When a (101) slab of tetragonal bismuth oxyselenide [#139] (film thickness 3.7 Å) is calculated with DFT-LDA, the mean nearest-neighbor separation is 2.265 Å, the vertical distance between the film's topmost and bottommost nuclei is 1.928 Å and the shortest interatomic distance is 2.104 Å.
When the (100) surface of Pt2Si [I4/mmm] (7.9 Å film) is calculated with DFT (PBE), the work function φ is 5.17 eV. When Pt2Si (I4/mmm) is measured, the work function is 5.6 eV (approximate mid-value of reported values).
When triclinic Na2H6SeSO10 [#1] is calculated with DFT (PBEsol), the total (electronic + ionic) dielectric constant is 5.6.
When a neutral In interstitial in In2PAs [R3m] (28-atom cell) is calculated with DFT (PBE), the maximum host-atom displacement is 0.320 Å.
We ran DFT-LDA on cadmium replacing gallium in rhombohedral GaAl3O6 [#146] (substitution level 1/4) (remark: doubtful: a missing or small moment may come from starting with too little spin, or none) and found that its total spin magnetic moment of the cell is 0.000 μ_B and its largest local spin magnetic moment μ_spin is 0.000 μ_B.
We ran DFT (PBEsol) on the (110) surface of tetragonal zircon BiVO4 [I41/amd] (10.5 Å film) and found that its CBM depth below vacuum is 5.21 eV.
We ran DFT (PBEsol) on a (110) slab of tetragonal Fe2CoMn [#123] (film thickness 3.9 Å) and found that its surface energy σ is 2.95 J/m^2.
When the neutral oxygen vacancy (next to 3 Fe and 1 Mg) in cubic MgGeFe4O8 [#216] (28-atom supercell) is calculated with DFT (PBEsol), the mean outward NN displacement Δr around the defect is -0.118 Å and the maximum host-atom displacement is 0.212 Å.
When trigonal MgCdZnTe3 [#156] is calculated with r2SCAN meta-GGA, the calculated largest energy gap near the Fermi level is 1.459 eV and the calculated electronic gap between occupied and empty levels is 1.459 eV.
We ran DFT (PBE) on an atomically thin sheet of 1T-hafnium(IV) selenide [#164] (2 monolayers) and found that its CBM depth below vacuum is 5.08 eV.
We ran r2SCAN+SOC on a (10-10) slab of hexagonal InGaAlAs3 [#186] (film thickness 3.5 Å) (remark: doubtful: it includes the strain energy of another functional's geometry) and found that its surface energy σ is 0.49 J/m^2.
When the (11-20) surface of Li4MgHg2Ge [R3m] (9.1 Å film) is calculated with r2SCAN+SOC (remark: doubtful: it includes the strain energy of another functional's geometry), the surface energy σ is 0.68 J/m^2.
We ran WC on germanium replacing silicon in hexagonal ZrBeSi [#194] (substitution level 1/8) and found that its calculated electronic gap between occupied and empty levels is 0.000 eV.
We ran r2SCAN+D3(BJ) on monoclinic Bi2Sb2Se3Te3 [#6] (remark: doubtful: the gap is so narrow that the bands may be inverted) and found that its CBM effective mass is 0.21 m_0.
We ran PBE0@PBE on orthorhombic aluminium tantalate [#60] and found that its calculated lowest direct band-gap energy E_dir is 6.035 eV.
When a (001) slab of rutile-type iridium dioxide (film thickness 9.5 Å) is calculated with DFT (PBEsol), the density of electronic states g(E) within roughly 0.2 eV on either side of the Fermi level is 0.682 states/eV per atom.